Simulation summary

compound & functional & remark & forward barrier E_a,fwd, referenced to the adsorbed reactant [eV] \\
\hline
reaction Ru(C2H5)(Cp)* → Ru(C2H5)* + (Cp)* on Ru(10-15) & r2SCAN+rVV10//rev-vdW-DF2 & the same calculation in rev-vdW-DF2 missed its lab check & 0.23 \\
MoO(OH)* → MoO2* + H* on Mo(111) & RPBE//rev-vdW-DF2 & - & 0.76 \\